Computed values

When a Si atom (bonded to 2 H and 2 N) of intact adsorbed SiH2(NEt2)2 on dried amorphous SiO2, with strained, exposed Si and 1.4 free OH per nm² (coverage 0.69 per nm²) is calculated with PBEsol ΔSCF on r2SCAN+rVV10 geometries (remark: its lab check passed, but had no case like this; one small patch, and a learned potential made the glass; the surface is metastable, as it has a lower form; at best metastable, as a reacted form is lower), the Si 2p3/2 binding energy (referenced to the vacuum level of the adsorbate-free surface, calibrated to one measured line) is 107.36 eV and the XPS chemical shift of Si 2p3/2 from the substrate component is -1.21 eV.

We ran TASK on O vacancy with added N near the amorphous SiO2/amorphous InGaZnO4 interface (2.2 Å deep in a-InGaZnO4, measured from interface 2) (remark: one site in one model; a metastable level in HSE06; the glass itself may hold the carrier; the passivant doesn't stay bonded at the defect; the defect moves or rebonds away from this site; includes a wider rearrangement of the stack; an unsure charge correction; the same calculation in HSE06 missed its lab check) and found that its defect level (+4/+3) above E_V of a-InGaZnO4 is 0.76 eV.